First-principles data

At the PBEsol level, Ti3HfSi4 (space group Pmmm) shows a density of states within about 0.2 eV of the Fermi level of 0.551 states/eV per atom.
At the r2SCAN+SOC level, a two-dimensional structure of rhenium molybdenum telluride (ReMoTe₄) shows a work function of 4.4 eV.
At the PBE level, SnGe₃Si₂N₈ (space group #6) (-0.5% biaxial strain in the (010) plane) shows a volume of 12 Å³ per atom.
According to r²SCAN, titanium chromium oxide (TiCr₃O₆) (space group #146) (remark: doubtful) has a density of states within about 0.2 eV of the Fermi level of 0.321 states/eV per atom, a spin polarisation near the Fermi level of -98.98 % and a largest spin moment on one atom of 2.926 μB.
At the LDA level, Zr₃HfCN₃ (space group #156) (+2.25% shear strain between [1-100] and [0001]) shows a density of states within about 0.2 eV of the Fermi level of 0.269 states/eV per atom.
According to PBEsol, SnCdS2 (space group P4mm) (at 1 GPa) has a mean Fermi velocity of 3.933 10⁵ m/s.
At the bond-order (force field) level, cadmium zinc telluride (CdZnTe₂) (space group #156) (+0.8% uniaxial strain along [1-100]) shows a volume of 31 Å³ per atom.
At the PET-OMat-S (machine-learned potential) level, Bi₂Ag₃AsS₆ (space group #164) (remark: without LO-TO splitting) shows a highest zone-center phonon frequency of 249 cm⁻¹.